[DFT (PBEsol)] N6NbTi3Zr2 (space group Pmm2), neutral vacant titanium site (Va_Ti) (site 1 of 3), 48 atoms per supercell: density of states within about 0.4 eV of the Fermi level = 0.388 states/eV per atom
[hybrid DFT (HSE06)] Fe3GaTa2 (space group P6_3/mmc), substitutional lead on the gallium site (Pb_Ga), 1/6 substitution: density of states within about 0.4 eV of the Fermi level = 0.683 states/eV per atom, spin polarisation near the Fermi level = 9.52 %, net spin moment of the cell = 43.99 μB, largest spin moment on one atom = 2.937 μB